Simulation summary

Crystal  Symmetry  Case  Theory  Heat of formation [eV per atom]
monoclinic HfZrSnSe6  No. 8  2D sheet, 1 layer thick  PBE+D3(BJ)  -0.9